Compound  Symmetry  System  Functional  Remark  Result
hexagonal NbSi<sub>2</sub>  P6<sub>2</sub>22  C40-type, [0001] tensile loading, transverse and shear stresses relaxed  r²SCAN  -  length of the most stretched Si–Si bond at 0% tensile strain 2.557 Å; length of the most stretched Si–Si bond at 1% tensile strain 2.576 Å; length of the most stretched Si–Si bond at 2.5% tensile strain 2.605 Å; length of the most stretched Si–Si bond at 5% tensile strain 2.654 Å; length of the most stretched Si–Si bond at 7.5% tensile strain 2.702 Å; length of the most stretched Si–Si bond at 10% tensile strain 2.750 Å
In-Ga-Zn oxide (amorphous, 3:1:2 metal atomic ratio)  -  O atom (bonded to 3 In and 1 Zn; 3.95 Å from the defect) at interstitial H (charge +1; as a hydroxyl; nearest metals Zn at 2.4 Å, Zn at 2.5 Å, Zn at 2.7 Å, Zn at 2.8 Å and Ga at 3.1 Å)  r²SCAN  not checked against measurements; a learned potential made the glass; without the cell's charged background, about 0.2 eV higher per unit of positive charge; with the core hole its sign may differ  initial-state contribution to the O 1s binding energy shift from the average over O atoms in the defect-free film -0.18 eV; defect-induced initial-state shift in the O 1s binding energy of the same atom 0.03 eV
the transition state for diffusion of O into the W(100) surface  -  1.2 O atoms/nm², between its most stable site up to 2.15 Å deep and that 2.15 to 4.3 Å deep  rev-vdW-DF2  -  height of O relative to the top atomic plane of the clean surface -2.97 Å; nearest O–W separation 1.94 Å; Bader charge on O -1.27 e
oxidative addition Rh(CH<sub>2</sub>CHCH<sub>2</sub>)(CO)<sub>2</sub>(g) + H<sub>2</sub>S(g) → RhH(CH<sub>2</sub>CHCH<sub>2</sub>)(SH)(CO)<sub>2</sub>(g)  -  -  transition-state theory with Eckart tunneling on CCSD(T)//ωB97X-D3(BJ)  the same calculation in ωB97M-V missed its lab check on rates; may be far slower at low pressure; its basis overbinds saddles with such heavy atoms, so the barrier is probably too low  log₁₀ of the second-order rate constant (cm³ molecule⁻¹ s⁻¹) in the infinite-pressure limit at 100 °C -21.8; log₁₀ of the second-order rate constant (cm³ molecule⁻¹ s⁻¹) in the infinite-pressure limit at 200 °C -20.1; log₁₀ of the second-order rate constant (cm³ molecule⁻¹ s⁻¹) in the infinite-pressure limit at 300 °C -18.9; log₁₀ of the second-order rate constant (cm³ molecule⁻¹ s⁻¹) in the infinite-pressure limit at 400 °C -18.1
cubic Sc<sub>2</sub>O<sub>3</sub>  -  oxygen-site nitrogen paired with oxygen-site nitrogen, charge state +3, C1 symmetry  HSE06 at r²SCAN's lattice  -  N–N bond length at the defect 1.167 Å
intermediate in the gas-phase protonolysis reaction PtF<sub>6</sub> + CH<sub>3</sub>SH → Pt(CH<sub>3</sub>S)F<sub>5</sub> + HF  -  triplet, whose only reacting bonds are the old Pt-F and the new H-F  ωB97X-D3(BJ)  -  Pt-F bond length (bond that breaks during the reaction) 2.12 Å; Pt-F MBO (bond broken on reaction) 0.34; H-S bond length (bond that breaks during the reaction) 4.89 Å; H-S MBO (bond broken on reaction) 0.00; Pt-S bond distance (bond that forms during the reaction) 3.36 Å; Pt–S Mayer BO (bond made in the reaction) 0.00
Ge(110) surface with each topmost Ge atom bonded to one H atom  -  etch step (*Ge)(*GeH)Ge(OH)2 + HF(g) → (*Ge)GeF(OH)2 + *GeH2 (HF breaking the Ge-Ge chain bond; once the site has reacted with 1 H2O), A<sub>cell</sub> = 1.36 nm²  rev-vdW-DF2//r²SCAN+rVV10  r2SCAN+rVV10 missed its lab check on barriers; a higher saddle may lie on the way  activation barrier relative to the adsorbed reactants 1.67 eV; energy of the transition state with respect to the infinitely separated reactants 1.09 eV; reverse barrier 0.76 eV
Ce-doped MgZnO<sub>2</sub> (Pmc2₁) with 3.12% of the Mg sites replaced by Ce (6.6×10²⁰ cm⁻³)  -  ordered alloy, periodic dopants in charge state q = 0, undoped lattice parameters from r2SCAN, w/o SOC  TASK on r²SCAN geometries  the same calculation in HSE06 missed its lab check  calculated energy gap change of the dopant-free host with an equal number of excess electrons in a homogeneous neutralizing background -0.048 eV; optical band gap widening (undoped host, same electron concentration, jellium background) 0.652 eV; electron optical effective mass (undoped host, same electron concentration, jellium background) 0.456 m₀; unscreened plasma energy ħω_p of the undoped host at the same electron density in jellium 1.41 eV
α-GaN  -  nitrogen-site boron, 1 × 10²⁰ cm⁻³ defects in the -1 charge state, 1 unpaired electron each, excluding scattering by free carriers  HSE06 (partly with r²SCAN force constants) + T-matrix and Boltzmann transport  the same calculation in r2SCAN missed its lab check on dopants that give free carriers; the defect's scattering is probably a little low; leaves out scattering by the defect's spin or reorientation; the change in the bonds probably reaches beyond the atoms calculated; from a small supercell, whose images affect the defect strongly  defect contribution to the mean phonon scattering rate at 1 THz 0.59 ns⁻¹; defect contribution to the mean phonon scattering rate at 1.5 THz 3.4 ns⁻¹; defect contribution to the mean phonon scattering rate at 2 THz 13 ns⁻¹; defect contribution to the mean phonon scattering rate at 3 THz 92 ns⁻¹; defect contribution to the mean phonon scattering rate at 4 THz 83 ns⁻¹; defect contribution to the mean phonon scattering rate at 6 THz 46 ns⁻¹
chd adsorbed on Ir(111) precovered with 3.1 acac per nm²  -  1.61 nm² cell, acac: acetylacetonate, chd: 1,3-cyclohexadiene  rev-vdW-DF2  the layer has a lower arrangement that the search missed; the search may have missed a lower arrangement of the layer  length of the longest C-C bond within the adsorbed species 1.53 Å
lone W adatom on the Pt-alloyed Ta(110) surface, with Pt in 25% of top-layer sites  -  -  RPBE  not checked against measurements; the added element's arrangement is assumed  hopping barrier along the easiest diffusion direction 1.544 eV; activation energy for adatom exchange with a surface atom 1.041 eV
amorphous In-Ga-Zn oxide (In:Ga:Zn = 1:3:2)  -  O atom (bonded to 3 Ga; 3.63 Å from the defect) at interstitial H (charge +1; as a hydroxyl; nearest metals Ga at 2.4 Å, Zn at 2.6 Å, In at 3.0 Å, Ga at 3.1 Å and Zn at 3.3 Å)  r²SCAN  such values missed their lab check; a learned potential made the glass  nuclear quadrupole coupling constant C_Q of ¹⁷O 5.83 MHz; quadrupolar asymmetry parameter η<sub>Q</sub> 0.11